Calculated properties

Calculations on Sn on Ga's site with added H near the interface of amorphous Al2O3 on β-Ga2O3(-201) (at a depth of 7.0 Å inside the β-Ga2O3, measured from interface 1) with r2SCAN meta-GGA (remark: one site in one model; shallow levels aren't counted; its depth differs with its charge) yield a stable charge across the gap of β-Ga2O3 of 2 e.